DFT results

According to MACE-MPA-0 (machine-learned potential), SnSi6C (P-42m) (-2.4% biaxial strain in the (001) plane) has a volume of 19 Å³ per atom.
According to r2SCAN meta-GGA, ordered Cu₃In₀.₅Al₀.₅ (P6̄m2) has a density of 8.372 g/cm³, a mean distance to the nearest neighbour of 2.573 Å, a lattice constant a of 5.310 Å, a lattice constant c of 4.249 Å and a mean distance from the In site to its 12 nearest neighbours of 2.663 Å.
According to r2SCAN meta-GGA, NaAlPoTe (Ima2) has a volume of 31 Å³ per atom.
According to TASK, BeZnGe₂As₄ (I4̄) (+2.25% shear strain between [100] and [001]) has a theoretical band gap of 1.2 eV.